First-principles data

Crystal	Space group	Case	Theory	Result
Mo3VS2Te6	Pmm2	+1.5% biaxial strain in the (010) plane	rev-vdW-DF2	maximum distance from Te to its first-shell neighbors 2.783 Å; (010) out-of-plane strain -1.313 %
PbMg2SeTe2	Imm2	uniaxial strain ε = +1% along [010]	r2SCAN	maximum distance from Te to its first-shell neighbors 3.120 Å; mean strain normal to the load axis -0.424 %
LiAuTe	Fddd	uniaxial strain ε = -1.5% along [010]	PBE	maximum distance from Te to its first-shell neighbors 2.961 Å; mean strain normal to the load axis 0.666 %
Te3O4	Pmmm	under 2 GPa pressure	PBE+D3(BJ)	maximum distance from Te to its first-shell neighbors 2.704 Å; dilatation ΔV/V -4.248 %